compound & symmetry & case & theory & remark & log10 of the vacancies per host atom needed to trap half of the F (100 °C) & log10 of the vacancies per host atom needed to trap half of the F (400 °C) & log10 of the vacancies per host atom needed to trap half of the F (800 °C) \\
\hline
hexagonal HfB₂ & P6/mmm, no. 191 & F bound to the B vacancy & r2SCAN+rVV10 on rescaled r2SCAN geometries & not checked against measurements & -44.5 & -24.9 & -15.8 \\